DFT results

formula, symmetry, method, mean on site force constant (Sr) [N/m], mean on site force constant (Ca) [N/m], mean on site force constant (Ge) [N/m]
SrCaGe, Pnma, r2SCAN, 50, 70, 65